DFT results

[DFT (r2SCAN)] ZrC (zirconium(IV) carbide) in Fm-3m, Re interstitial migration: Bader charge of Re (at the transition state) = 0.63 e, magnetic moment of Re (at the transition state) = 0 μB, relaxation volume (at the transition state) = 26.1 Å³, shortest Re-C distance (at the transition state) = 1.93 Å, shortest Re-Zr distance (at the transition state) = 2.25 Å